First-principles data

According to PBEsol, a single Rh adatom on Rh(111) at an N coverage of 0.25 ML (remark: the added element's arrangement is assumed) has a shortest distance to an N atom at the transition state of the lowest-barrier hop of 1.86 Å, a height above the topmost atom of the clean surface at the saddle point of the lowest-barrier hop of 1.02 Å, a QTAIM (Bader) charge at the saddle point of the lowest-barrier hop of 0.53 e and a Hirshfeld spin moment (absolute value) of the diffusing adatom at the top of the lowest hopping barrier of 0.00 μ_B.